At the r2SCAN level, Cl on O's site in amorphous In-Ga-Zn oxide (In:Ga:Zn = 1:2:1) (at an O site originally bonded to Ga at 1.86 Å, In at 2.06 Å, In at 2.16 Å, Fermi level at the conduction band minimum, against ½Cl2 and ½O2) (remark: a learned potential made the glass; not checked against measurements; one site in one model; may include the glass's own relaxation; the ion has left its site, so it's more like an interstitial near a neutral vacancy) shows a formation energy (charge -1) of 2.28 eV.